Computed values

MS0 run on O7RuY3 (C222_1), iridium on the ruthenium site (Ir_{Ru}), substitution level 1/4 (remark: not the ground state) finished: net spin magnetisation per cell = 11 Bohr magnetons, largest local magnetic moment (spin contribution) = 2.084 Bohr magnetons
rMS-RPBEl run on Al4NiRh3 (P4/mmm), iridium on the rhodium site (Ir_{Rh}) (14-fold site), substitution level 1/12 (remark: doubtful: it includes the strain energy of another functional's geometry) finished: substitution energy = 0.33 eV
AM05 run on Se4Ti3 (P6_3/m), nitrogen on the selenium site (N_{Se}) (6-fold site), doped with 6.25% nitrogen finished: density of states N(E) averaged over approximately EF ± 0.4 eV = 0.616 states/eV per atom
DFT-LDA run on BiRu2Sc(110) surface (Fm-3m), thickness t = 4.5 Å finished: density of states N(E) averaged over approximately EF ± 0.2 eV = 0.997 states/eV per atom
r2SCAN meta-GGA run on HfS2Te2V (P2/m), arsenic on the tellurium site (As_{Te}), substitution level 1/8 finished: density of states N(E) averaged over approximately EF ± 0.4 eV = 0.461 states/eV per atom, near-EF spin polarization = 54.90 %, net spin magnetisation per cell = 4.82 Bohr magnetons, largest local magnetic moment (spin contribution) = 1.488 Bohr magnetons
r2SCAN meta-GGA run on La2Ni3RhSi4 (P-4m2), neutral oxygen at an interstitial site (O_{i}), 30-site supercell, all Δμ = 0 relative to the elemental phases finished: formation enthalpy = -3.17 eV
HSE06 hybrid DFT run on AgAs2CuSr2 (P-6m2), bismuth on the arsenic site (Bi_{As}) (next to 3 Ag), substitution level 1/24 finished: calculated widest DOS gap near the Fermi level EF = 0.522 eV, calculated gap between the highest occupied and lowest unoccupied levels = 0.522 eV
HSE06 hybrid DFT run on PRuS(100) surface (P2_1/c), thickness t = 16.0 Å finished: conduction band minimum below the vacuum level = 4.62 eV
DFT (PBEsol) run on GaPdRuZn(110) surface (F-43m), thickness t = 6.4 Å finished: vacuum work function = 4.88 eV
DFT (PBEsol) run on MgPd2Zr (P4/mmm), neutral palladium vacancy (V_{Pd}), periodic cell with 32 atoms finished: density of states N(E) averaged over approximately EF ± 0.4 eV = 0.761 states/eV per atom
r2SCAN meta-GGA run on Y6Sc6ON11 (P-1), close pair finished: E_int of the pair (< 0 for attraction) = 0.283 eV
r2SCAN+SOC run on TaRe3S4Te4 (R3m), As substituting for S (next to 3 Re), 1 in 16 finished: substitution energy = 1.08 eV
r2SCAN meta-GGA run on Ge4NiPd3Pt4 (I-42m) finished: V/N = 15.1 A^3/atom
DFT (PBEsol) run on Cs3Bi2Cl9 (P321), (10-11) surface, 10.8 Å film finished: surface formation energy = 0.10 J/m^2
r2SCAN+rVV10 run on FeHf4Si(101) surface (P4/mcc), thickness t = 6.1 Å finished: vacuum work function = 3.87 eV
HSE06 hybrid DFT run on MgSn4Te5 (R-3m), (11-20) surface, 8.8 Å film (remark: doubtful: it includes the strain energy of another functional's geometry) finished: surface formation energy = 0.17 J/m^2
GFN1-xTB (tight binding) run on O4Ti3 (I4/mmm) finished: density of states N(E) averaged over approximately EF ± 0.4 eV = 1.942 states/eV per atom
DFT (PBEsol) run on Ag2BaGa4Pd(10-10) surface (R-3m), thickness t = 6.3 Å finished: calculated band gap Eg = 0.00 eV
r2SCAN+rVV10 run on FeGeOSe (Pca21), sheet, 2 layers (remark: not the ground state; doubtful: the cells may differ in a second way, such as a distortion that only some of them made, so their differences needn't come from the stated change) finished: ionisation energy = 4.65 eV
DFT-LDA run on AgAl4Ti3 (P2/m), neutral titanium vacancy (V_{Ti}) (next to 8 Al and 4 Ti), periodic cell with 32 atoms finished: density of states N(E) averaged over approximately EF ± 0.4 eV = 0.738 states/eV per atom
DFT (PBEsol) run on ZrTe (zirconium monotelluride), 2D sheet finished: vacuum work function = 3.68 eV
r2SCAN meta-GGA run on In2Te3Zr(010) surface (C2/m), thickness t = 19.2 Å (remark: doubtful) finished: vacuum work function = 4.29 eV
vdW-DF-cx run on Cu2Hf (I4/mmm) finished: density of states N(E) averaged over approximately EF ± 0.2 eV = 0.487 states/eV per atom, average vF = 2.816 10⁵ m/s
HSE06 hybrid DFT run on SiTe4Tl2Zn(100) surface (I-42m), thickness t = 12.5 Å finished: surface formation energy = 0.13 J/m^2
HSE06 hybrid DFT run on AsCa2I (R-3m), neutral iodine interstitial (I_{i}), periodic cell with 28 atoms finished: calculated widest DOS gap near the Fermi level EF = 1.322 eV, calculated gap between the highest occupied and lowest unoccupied levels = 1.094 eV, net spin magnetisation per cell = 1 Bohr magnetons, largest local magnetic moment (spin contribution) = 0.494 Bohr magnetons
r2SCAN meta-GGA run on Ga5Mg (C2/m) finished: a-axis length = 9.804 Å, b-axis lattice constant = 4.030 Å, unit-cell parameter c = 5.825 Å
r2SCAN+D3(BJ) run on vacancy-ordered double perovskite rubidium hexachlorozirconate, neutral zirconium vacancy (V_{Zr}), periodic cell with 36 atoms finished: net spin magnetisation per cell = 4 Bohr magnetons, largest local magnetic moment (spin contribution) = 0.620 Bohr magnetons
DFT (PBEsol) run on BaGa2Ni2(100) surface (I4/mmm), thickness t = 8.3 Å finished: density of states N(E) averaged over approximately EF ± 0.2 eV = 0.605 states/eV per atom
r2SCAN meta-GGA run on Hf2Pt2GaBi, (110) film, about 9 Å thick, with As for the outermost Bi finished: calculated band gap Eg = 0.00 eV
rMS-RPBEl run on Al3Zn(110) surface (P4/mmm), thickness t = 10.0 Å finished: vacuum work function = 4.30 eV
r2SCAN+rVV10 run on V3C (Pnma), (100) surface, 8.2 Å film finished: surface formation energy = 3.81 J/m^2
WC run on Ir3W(111) surface (Pm-3m), thickness t = 8.9 Å finished: density of states N(E) averaged over approximately EF ± 0.2 eV = 0.657 states/eV per atom